{"compound": "InF3 (indium trifluoride)", "space_group": "R-3c, #167", "system": "-3% biaxial strain in the (0001) plane, other dimensions held", "method": "MS2", "calculated energy band gap [eV]": 4.7, "experiment": "unstrained InF3 (R-3c): band gap 8.2 eV"}
{"compound": "TiFe2In", "space_group": "P4/mmm", "method": "DFT (LDA)", "orbital part of the moment on the most strongly magnetic element [Bohr magnetons]": 0.026}
{"compound": "C8H8Br4", "space_group": "P21/c, #14", "system": "at 1.5 GPa", "method": "r²SCAN+D3(BJ)", "lowest zone-centre optic mode frequency (negative when imaginary) [cm-1]": 37.61}
{"compound": "UPdAl", "space_group": "P-62m", "method": "DFT-PBEsol", "volumetric mass density [g/cm^3]": 11.01, "average nearest-neighbor distance ⟨d_NN⟩ [Å]": 2.739, "unit cell dimension a [Å]": 6.768, "unit-cell edge length c [Å]": 4.235, "average nearest-neighbor distance at the 12-coordinate Al site [Å]": 2.959}
{"compound": "Ta4ReWMnCr", "space_group": "Pmm2", "method": "DFT-r2SCAN", "volume [Å³ per atom]": 16}
{"compound": "C38H22", "space_group": "P21/c", "system": "at 0.5 GPa", "method": "DFT (LDA)", "remark": "doubtful", "m_e* [mₑ]": 2.91}
{"compound": "LaOsAl4", "space_group": "Pmma", "system": "+1.2% biaxial strain in the (010) plane", "method": "BEEF-vdW", "remark": "doubtful", "E_strained − E_unstrained [meV per atom]": 2.735}
{"compound": "calcium nickel antimonide (CaNi4Sb2)", "space_group": "R-3m, #166", "method": "DFT (LDA)", "mean density of states in a window of roughly ±0.2 eV centred on E_F [states/eV per atom]": 0.595}
{"compound": "MgCdZn2Te4", "space_group": "I-4m2", "method": "DFT-PBEsol", "mean density of states in a window of roughly ±0.2 eV centred on E_F [states/eV per atom]": 0.459}
{"compound": "CsCl-type MnNi", "system": "-0.5% biaxial strain in the (001) plane", "method": "MACE-MPA-0 (machine-learned potential)", "E_strained − E_unstrained [meV per atom]": 0.246, "mean biaxial stress (tension positive) [GPa]": -0.609}
{"compound": "Mg4Ta4FeRu3Ni4", "space_group": "P-43m", "method": "SG4", "volume [Å³ per atom]": 14}
{"compound": "Fe-Co-Ni compound FeCo3Ni", "space_group": "Pmm2, #25", "method": "DFT-PBEsol", "remark": "not the ground state; doubtful: the cells may be in different spin or electronic states, so their differences needn't come from the stated change", "net spin moment [μ_B/atom]": 0.5}
{"compound": "zinc-blende ZnSe", "space_group": "F-43m", "system": "+2.4% shear strain between [110] and [001]", "method": "DFT-r2SCAN", "E_strained − E_unstrained [meV per atom]": 1.684, "shear stress component [GPa]": 0.993}
{"compound": "Nb-W-Ru-Ni compound NbWRuNi5", "space_group": "Pmm2, #25", "system": "-2% biaxial strain in the (001) plane", "method": "DFT-r2SCAN", "volume [Å³ per atom]": 12}
{"compound": "SrBiFeTiO6", "space_group": "R3", "method": "PBEsol+DMFT", "remark": "not the ground state", "largest lasting magnetic moment of any d shell in the paramagnetic regime [Bohr magnetons]": 4.677, "max. instantaneous d moment [Bohr magnetons]": 4.708}
{"compound": "Pt2Zr2Se7Te", "space_group": "P3m1, #156", "method": "GFN1-xTB (tight binding)", "remark": "doubtful: it relaxed to a cell whose proportions differ from the given one's by over 8%", "mean density of states in a window of roughly ±0.4 eV centred on E_F [states/eV per atom]": 1.060}
{"compound": "SrGe5Te6", "space_group": "C2/m, #12", "method": "DFT-r2SCAN", "volume [Å³ per atom]": 29}
{"compound": "Hf2FeSi", "space_group": "Cmcm", "method": "TM", "remark": "doubtful: it includes the strain energy of another functional's geometry", "formation energy from the elements [eV per atom]": -0.6}
{"compound": "Zr-Ta-Mo compound ZrTaMo4", "space_group": "Cmmm, #65", "method": "PET-OMat-S (machine-learned potential)", "remark": "without LO-TO splitting", "highest-frequency Γ mode without LO–TO splitting [cm-1]": 251}
{"compound": "Ir-Cu compound IrCu15", "space_group": "P-6m2, #187", "method": "DFT-r2SCAN", "volumetric mass density [g/cm^3]": 10.16, "average nearest-neighbor distance ⟨d_NN⟩ [Å]": 2.530, "unit cell dimension a [Å]": 5.099, "unit-cell edge length c [Å]": 8.311, "average nearest-neighbor distance at the 12-coordinate Ir site [Å]": 2.561}
{"compound": "lanthanum indium calcium telluride (LaInCaTe3)", "space_group": "Cmcm, #63", "method": "DFT-HSE06", "calculated minimum vertical band gap [eV]": 2.075}
{"compound": "Zn2Be2STe3", "space_group": "R3m, #160", "system": "+1.12% shear strain between [11-20] and [0001]", "method": "DFT-r2SCAN", "E_strained − E_unstrained [meV per atom]": 0.276, "shear stress component [GPa]": 0.339}
{"compound": "Ge3Se2Te", "space_group": "P2/m, #10", "method": "BEEF-vdW", "remark": "doubtful: it includes the strain energy of another functional's geometry", "formation energy from the elements [eV per atom]": -0.1}
{"compound": "Tl2MgSiTeSe3", "space_group": "Cm, #8", "method": "DFT-r2SCAN", "m_e* [mₑ]": 0.34}
{"compound": "Co-Ni-Ag-Al compound CoNiAg2Al6", "space_group": "Amm2, #38", "method": "DFT-r2SCAN", "volume [Å³ per atom]": 14}
{"compound": "Cs2La2TeSe3", "space_group": "P3m1", "system": "+2% biaxial strain in the (11-20) plane", "method": "DFT-PBEsol", "volume [Å³ per atom]": 37}
{"compound": "cadmium gold fluoride (CdAuF5)", "space_group": "P-1, #2", "system": "-0.75% biaxial strain in the (001) plane", "method": "GW (G0W0@HSE06)", "calculated energy band gap [eV]": 6.7}
{"compound": "W-Cu-Ti compound WCu6Ti5", "space_group": "Cmmm, #65", "method": "DFT-PBEsol", "formation energy from the elements [eV per atom]": 0.0}
{"compound": "Ga3InPSb3", "space_group": "Amm2, #38", "system": "+1.5% biaxial strain in the (100) plane", "method": "DFT-r2SCAN", "median of the optical transition energies [eV]": 3.251, "E_strained − E_unstrained [meV per atom]": 4.605, "mean biaxial stress (tension positive) [GPa]": 1.780}
{"compound": "scandium chromium nitride (Sc3CrN4)", "space_group": "P2/c, #13", "method": "DFT-HSE06", "net spin moment [μ_B/atom]": 0.0}
{"compound": "Y2Au2ZnHg2", "space_group": "P1", "method": "DFT-PBEsol", "unit cell dimension a [Å]": 4.541, "b lattice parameter [Å]": 5.434, "unit-cell edge length c [Å]": 6.823, "volumetric mass density [g/cm^3]": 11.76, "average nearest-neighbor distance ⟨d_NN⟩ [Å]": 2.735}
{"compound": "GaAgP2Se6", "space_group": "P-31c, #163", "system": "+0.5% biaxial strain in the (0001) plane", "method": "r²SCAN+D3(BJ)", "E_strained − E_unstrained [meV per atom]": 0.419, "mean biaxial stress (tension positive) [GPa]": 0.669}